formula, space group, case, functional, remark, result
Hg4 Mg1 S1 Se4, R3m, -, PBEsol0, -, volume 27.1 Å³ per atom
CsK2P (cesium potassium phosphide), Fm-3m, using the RbK2P cell parameters, r2SCAN, -, calculated smallest valence-to-conduction band gap at the same k-point 1.840 eV
Ta4GaZnC2, P-6m2, -, PBEsol, -, lowest ω_opt(Γ) (< 0 if imaginary) 57.43 cm-1; phonon resistivity ρph perpendicular to c at room temperature 21.18 micro-ohm cm; c-axis ρe-ph at room temperature 70.88 micro-ohm cm; electron-phonon coupling parameter 0.341; electron mean free path (EMFP) at room temperature 7.645 nm
perovskite YRuO3, -, -, MACE-MPA-0 (machine-learned potential), -, formation energy -2.29 eV/atom
Y6CrIn2N3, C2/m, -, HSE06, -, calculated electronic band gap 0.00 eV
In3AlP2Sb2, Pmm2, -, r2SCAN, without LO-TO splitting, maximum zone-center phonon frequency (no LO-TO splitting) 357 cm-1
Ir2TiAl4 intermetallic, R-3m, -, r2SCAN+rVV10+SOC, -, density of electronic states g(E) within roughly 0.2 eV on either side of the Fermi level 0.305 states/eV per atom
CaBi2O6 (calcium bismuth oxide), P-31m, -, mTASK, -, hole effective mass mh* harmonically averaged over directions 3.918 m₀